Computed values

crystal	space group	case	functional	remark	result
atomic Al adsorbed on Al/Ni-terminated NiAl(110)	-	-	rev-vdW-DF2	-	net charge of the adsorbed species by Bader analysis 0.68 e; work-function difference between the surface with and without the adsorbate, one adsorbate per 0.94 nm² -0.26 eV; highest adsorbate normal-mode frequency (harmonic approximation) 230 cm-1
wurtzite AlN	P63mc	Au_Al center	HSE06	-	zero-phonon transition energy for electron capture by the q = -1 defect 2.84 eV; dFC (electron capture, initial charge state -1) 0.72 eV; average phonon energy for electron capture in charge state -1 74 meV; lower bound on the Huang–Rhys factor S for electron capture in charge state -1 9.7; classical CC-diagram barrier to nonradiative electron trapping by a defect of charge -1 1.57 eV; luminescence band maximum for radiative capture of an electron by the defect with charge -1 2.12 eV
uncovered, distorted (100) face of TaN in its cubic phase	-	surface Ta atom (bonded to 5 N, and to C of the adsorbate; 0.6 Å below the adsorbate-free surface's top heavy atom; one of 3 alike) beside intact adsorbed aniline, coverage 0.65 per nm²	r2SCAN on r2SCAN+rVV10 geometries	the thin slab distorts; the surface is metastable, as it has a lower form	ground-state QTAIM charge of Ta 1.94 e; final-state partial charge on Ta from Bader analysis, including the charge of the core hole 1.42 e; range of initial-state Ta 4f7/2 core-level shifts among like atoms (max − min) 0.11 eV
gas-phase dissociative ionization e⁻ + InEt2(hmds) → InEt2⁺ + hmds + 2 e⁻	-	hmds: bis(trimethylsilyl)amido	B2GP-PLYP-D3(BJ)//ωB97X-D3(BJ)	not checked against measurements	0 K thermochemical threshold energy 9.44 eV
alpha-MoTe2	-	P_Te center	r2SCAN+rVV10 with HSE06 band edges	a further charge may be stable; this method missed its lab check	highest thermodynamically stable charge state 0.00 e; lowest stable defect charge state -1 e
sapphire (Al2O3)	-	H_i–C_Al center, charge 0, C3 symmetry, local vibrational mode: the 3rd highest of 4	r2SCAN	its lab check passed, but had no case like this	deuterium isotopic shift Δν in the harmonic approximation (D substituted for the defect H) -21.8 cm-1; harmonic isotopic frequency ratio ω_H/ωD (D substituted for the H atom of the defect) 1.022; Δω_harm (¹²C→¹³C at defect C) -21.8 cm-1
gaseous GeMeBr2	-	name: dibromo(methyl)germanium	ωB97X-D3(BJ)	-	Hirshfeld atomic charge of Ge 0.31 e; Hirshfeld partial charge on the methyl (Me) ligand -0.03 e; net charge on each Br atom from Hirshfeld population analysis -0.14 e; integrated spin density on the Ge atom (Hirshfeld partitioning) 0.61; CH3 spin population (Hirshfeld) 0.14; integrated spin density on each Br atom (Hirshfeld partitioning) 0.13
amorphous ternary oxide containing gallium and zinc in a mole ratio of 1 to 5	-	Zn atom (with a share of the trapped electrons; neighbours O at 2.00, 2.00 and 2.18 Å; nearest metal Zn at 2.41 Å; 2.6 Å from the defect) at interstitial H (charge -1; as a hydroxyl; nearest metals Zn at 2.5 Å, Zn at 2.5 Å, Zn at 2.6 Å, Zn at 2.6 Å and Zn at 3.1 Å)	r2SCAN	not checked against measurements; a learned potential made the glass; metals trap two of the electrons, and in HSE06 such forms are almost never as stable as charge +1; includes a lasting rearrangement of the glass; without the cell's charged background, about 0.2 eV higher per unit of positive charge; with the core hole its sign may differ	initial-state Zn 1s core-level shift (CLS) from the mean Zn binding energy in the defect-free film 0.38 eV; defect-induced initial-state shift in the Zn 1s binding energy of the same atom 0.58 eV